First-principles data

Compound, Space group, Case, Theory, Remark, Result
Ti24N31, Cmmm, -, r2SCAN, -, computed VBM–CBM gap 0.00 eV
LaZn2AlSi, Imm2, -, r2SCAN+rVV10, -, magnetization M 0.00 μB/atom
Sc2Ga4O9, C2/m, carriers: electrons, HSE06, -, "minimum vertical separation between the two lowest conduction bands near the CBM (HSE06, up to 5 eV) 0.62 eV"
KCu3Ni3Sc(P2O7)4, P2, -, r2SCAN+U, -, G 56 GPa; Young's modulus 145 GPa
TeS2, P-3m1, -, rev-vdW-DF2, -, ΔEf 0.03 eV/atom
ErCl2, F-43m, (210) slab, r2SCAN+D4, -, E_surf 0.43 J/m^2
LaMn3Ti4O12, Im-3, -, r2SCAN, -, computed VBM–CBM gap 0.00 eV
MgTa2O6, P321, -, HSE06, -, ΔEf -2.94 eV/atom
PtTi8As4Te8, R-3m, -, r2SCAN, -, bulk modulus K 69 GPa
Mg6TiO8, C2/m, (001) surface, r2SCAN, -, E_surf 1.56 J/m^2
Ac6Zn4O13, Cm, -, r2SCAN+U, -, magnetization M 0.00 μB/atom
Cu6Si, R-3m, -, r2SCAN, -, magnetization M 0.00 μB/atom
Zr3As2, Pnma, -, r2SCAN, -, ΔEf -1.20 eV/atom
Hf3CuBe5, P-62m, (0001) slab, r2SCAN, -, E_surf 2.36 J/m^2
GeSi7, P-43m, neutral Si vacancy, r2SCAN, -, change in total supercell magnetisation on introducing a vacancy 0.00 Bohr magnetons
Zr2Si, I4/mcm, O interstitial, r2SCAN, in a cell of 18 atoms, binding energy for single-O insertion 4.43 eV; lattice volume expansion due to a single oxygen interstitial 8.0 Å³
ZnSn3O7, P63, -, r2SCAN, -, ΔEf -1.72 eV/atom
Co2Ir3, P63/mmc, (0001) surface, RPBE, "on (0001), next to Ir", RPBE energy of H2 fragments coadsorbed on neighboring sites -0.41 eV
ZnGa2Cl4, P21/c, -, r2SCAN+rVV10, -, energy relative to the most stable decomposition products 119 meV/atom
PtGe4, Ccce, -, r2SCAN, -, average formation energy E_f for a vacancy set 1.14 eV
NiPt, Pmma, -, r2SCAN, -, volume 13.2 Å³/atom
CsScHf3Te2S6, P-3m1, -, r2SCAN+rVV10, -, volume 30.8 Å³/atom
NiNb3F18, P-1, -, r2SCAN+rVV10, -, D_calc 3.97 g/cm3; energy relative to the most stable decomposition products 24 meV/atom; energy of cohesion 4.96 eV/atom
Ta10C9, C2/m, (100) slab, r2SCAN, -, E_surf 1.53 J/m^2